Calculated properties

When Zr2SnPtSe8 [P3m1] (+1% biaxial strain in the (0001) plane) is calculated with rVV10, the volume is 25.5 Å³/atom.
We ran BEEF-vdW on NbAu [P4/mmm] and found that its bulk modulus is 167 GPa.
We ran r2SCAN on LiNaAg2I4 [I-42m] and found that its hole mass (harmonic mean over directions) is 0.766 m_e, its highest zone-centre vibration of the computed cell is 278.2 cm⁻¹ and its energy of mixing from LiAg3I4 and LiNa3I4 in the I-42m structure is 2.997 meV/atom.
When chalcopyrite AgAlSe2 is calculated with r2SCAN+SOC (remark: doubtful: it includes the strain energy of another functional's geometry), the formation energy is -0.74 eV/atom.